Computed values

Formula & Symmetry & System & Method & Remark & Result \\
\hline
Au2ZrAl & Fm-3m & (110) surface & DFT (r2SCAN) & - & surface energy 1.37 J/m² \\
Sr in 10 nm of Ga17In19N36 & - & - & VASP (PBE+U) & - & level above the valence edge 0.7611 eV; barrier to electron capture 0.0756 eV; log10 of the SRH lifetime -9.19 s; internal quantum efficiency at 1000 A/cm² 1.58 % \\
ThIr3B2 & P6/mmm & - & r2SCAN+rVV10 & - & net magnetic moment 0.03 μB per atom \\
⅓ CF3 + ⅓ H + ⅓ N on diamond (111) at −2.5% strain & - & - & our DFT code (LDA) & counted from the hydrogen-terminated face & added surface stress 2.55 N/m \\